Calculated properties

cubic Ti in No. 225 by GGA-PBEsol -> lattice constant a 4.057 Å, theoretical density 4.762 g/cc, average nearest-neighbor distance 2.869 Å, shortest Ti nearest-neighbour distance 2.869 Å, longest Ti bond length in the first coordination shell 2.869 Å [lab value: Ti (fcc, Fm-3m): a = 4.116 Å (film, nanostructure, nanocrystalline, ECR plasma sputtered on NaCl, X-ray and electron diffraction); Ti (phase not stated): density = 4.51 g/cm³ (one of several solid forms)]
rock-salt BaS in Fm-3m by GGA-PBEsol -> lattice constant a 6.341 Å, theoretical density 4.412 g/cc, average nearest-neighbor distance 3.171 Å, shortest S nearest-neighbour distance 3.171 Å, longest S bond length in the first coordination shell 3.171 Å [lab value: a = 6.363 Å (cubic), density = 4.25 g/cm³ (cubic, 298 K)]
rhombohedral Pb2STe in No. 166 by GGA-PBEsol -> lattice constant a 4.362 Å, lattice constant c 21.34 Å, theoretical density 8.133 g/cc, average nearest-neighbor distance 3.033 Å
γ-TiCu in No. 129, biaxially strained by +2% in the (001) plane by GGA-PBEsol -> lattice constant a 3.139 Å, lattice constant c 5.714 Å, theoretical density 6.570 g/cc, average nearest-neighbor distance 2.589 Å, shortest Ti nearest-neighbour distance 2.618 Å, longest Ti bond length in the first coordination shell 3.139 Å [lab value: unstrained TiCu (θ-TiCu, P4/nmm): a = 3.118, c = 5.921 Å; unstrained TiCu (amorphous): density = 6.25 g/cm³]